Computed values

## Pd₂NiSn₂ (I4₁/amd)
DFT (PBE) results
lattice constant a: 4.161 Å
lattice parameter c: 20.71 Å